Compound; Case; Functional; Remark; Result
melt-quenched amorphous InGaZnO₄ (quench rate 270 K/ps); "Ga atom (with a share of the trapped electrons; neighbours O at 1.85, 1.98, 2.02 and 2.20 Å; nearest metal In at 2.74 Å; 1.72 Å from the defect) at an O vacancy (charge 0; the missing O was bonded to 1 In, 2 Ga and 1 Zn; nearest metals In at 1.2 Å, Ga at 1.7 Å, Ga at 2.3 Å, Zn at 2.6 Å and In at 3.6 Å)"; DFT (r2SCAN); "such values missed their lab check; a learned potential made the glass"; "quadrupole coupling C_Q of ⁷¹Ga -20.2 MHz; field-gradient asymmetry η 0.20"
Ge(110):Cl; "reaction GeH4(g) + Cl* → GeH3* + HCl(g) (exchange with a surface group; the two bonds swap partners) at a surface Ge atom, 1.36 nm² cell"; r2SCAN+rVV10; includes the strain of a crowded layer; "Ge-Ge distance at the transition state (a bond that the reaction forms) 2.87 Å; H-Cl distance at the transition state (a bond that the reaction forms) 1.66 Å; Ge-H distance at the transition state (a bond that the reaction breaks) 1.87 Å; Ge-Cl distance at the transition state (a bond that the reaction breaks) 3.14 Å; lower bound on the transition state's imaginary frequency 640 cm-1"